crystal, space group, system, functional, result
rock-salt scandium monoantimonide(0 0 1) slab, #225, d_slab = 14.7 Å, WC, electronic density of states near the Fermi level (within about 0.2 eV) 0.181 states/eV per atom
Ag₃Cd(0001) slab, #194, d_slab = 9.5 Å, PBEsol, electronic density of states near the Fermi level (within about 0.2 eV) 0.443 states/eV per atom
Cu₂TlSe₂(1 0 0) slab, #139, d_slab = 7.6 Å, r2SCAN+SOC, electronic density of states near the Fermi level (within about 0.2 eV) 0.495 states/eV per atom
MnCrGa₂, #225, -, LDA, electronic density of states near the Fermi level (within about 0.2 eV) 0.737 states/eV per atom; mean Fermi velocity ⟨vF⟩ 3.199 10⁵ m/s; degree of spin polarisation around EF -53.32 %; highest spin moment of any atom 2.000 μ_B